| formula | symmetry | case | functional | single-atom helium binding energy in the host [eV] | volume occupied by a single inserted He atom [Å³] | change in total magnetic moment of the cell on adding one He atom [μ_B] |
|---|---|---|---|---|---|---|
| YZrSi2 | P21/m | He_i center | r2SCAN meta-GGA | -2.16 | 4.5 | 0.00 |
| Zr4Al3C6 | R3m | He_i center | r2SCAN meta-GGA | -2.25 | 3.5 | 0.00 |
| Y2Zr3Si3 | Cmcm | He_i center | r2SCAN meta-GGA | -1.53 | 5.9 | 0.00 |
| Y5Si3 | P63/mcm | He_i center | r2SCAN meta-GGA | -1.45 | 4.6 | 0.00 |
| Ti3Mo2Si3 | P63/mcm | He_i center | r2SCAN meta-GGA | -2.25 | 3.8 | 0.00 |
| Ti3Ta2Ga2C4 | R-3m | He_i center | r2SCAN meta-GGA | -1.16 | 1.7 | 0.00 |
| trititanium tetranitride | C2/c | He_i center | r2SCAN meta-GGA | -0.96 | 3.2 | 0.00 |
| Ti4N5 | C2/m | interstitial He | DFT (PBE) | -1.08 | 2.2 | 0.00 |
| Ti4Al2CN | P-3m1 | He_i center | r2SCAN meta-GGA | -3.09 | 4.5 | 0.00 |
| La3Nb2N6 | I4/mmm | He_i center | DFT-LDA | -0.64 | 2.8 | 0.00 |
| La3Fe4Si4 | I4/mmm | He_i center | r2SCAN meta-GGA | -0.78 | 11.2 | 0.00 |
| Nb3V2Si3 | P63/mcm | He_i center | r2SCAN meta-GGA | -2.48 | 4.4 | 0.00 |
| LaAl4C3N | Cm | interstitial He | r2SCAN meta-GGA | -1.85 | 3.5 | 0.00 |
| Ti3Nb2Ge3 | P21/m | He_i center | r2SCAN meta-GGA | -2.18 | 5.9 | 0.00 |
| Nb5Cu4Si4 | I4/m | interstitial He | r2SCAN meta-GGA | -4.01 | 4.1 | 0.00 |
| TiNb4Sn2Si | I4/mcm | interstitial He | r2SCAN meta-GGA | -2.83 | 6.1 | 0.00 |
| δ′-dititanium nitride | - | He_i center | r2SCAN meta-GGA | -3.16 | 3.6 | 0.00 |